AgTeI (C2/m) / DFT-PBEsol / Debye temperature derived from elastic moduli 146.3 K